DFT results

CdSe2Te (C2/m, No. 12) was studied in rev-vdW-DF2 (remark: doubtful), where its average Fermi velocity equals 4.161 10⁵ m/s. MoNb2Ru (P4/mmm, No. 123) was studied in OFR2 (remark: doubtful), where its average Fermi velocity equals 3.826 10⁵ m/s. Within LAK, AlBiGaN (P3m1, No. 156) (remark: doubtful) is found to have an average Fermi velocity of 8.886 10⁵ m/s. Within DFT-r2SCAN, NbRu (P4/nmm, No. 129) (remark: doubtful) is found to have an average Fermi velocity of 2.986 10⁵ m/s. L12 Ni3Sn (Pm-3m, No. 221) (uniaxial strain ∥ [001]: -1.2%) was studied in DFT-PBEsol, where its average Fermi velocity equals 1.522 10⁵ m/s, its E_strain equals 0.987 meV/atom and its axial stress under uniaxial loading (tensile positive) equals -2.062 GPa. Within DFT-r2SCAN, TiPdGe (P-6m2) (remark: doubtful) is found to have an average Fermi velocity of 3.326 10⁵ m/s. AsCdSb (P3m1, No. 156) was studied in DFT (LDA) (remark: doubtful), where its average Fermi velocity equals 8.930 10⁵ m/s. AuBi (P63/mmc, No. 194) was studied in HISS+SOC (remark: doubtful), where its average Fermi velocity equals 6.812 10⁵ m/s. Bi2PS (R-3m) was studied in N12, where its average Fermi velocity equals 8.765 10⁵ m/s. Within DFT-PBEsol, GaInNSb (P3m1, No. 156) (remark: doubtful) is found to have an average Fermi velocity of 3.941 10⁵ m/s. ordered AuCd0.5Zn0.5 (P4/mmm, No. 123) (input structure: Cmmm, No. 65) was studied in SCAN (remark: doubtful), where its average Fermi velocity equals 14.61 10⁵ m/s. NiOsSc2 (P4/mmm, No. 123) was studied in DFT (LDA), where its average Fermi velocity equals 4.675 10⁵ m/s.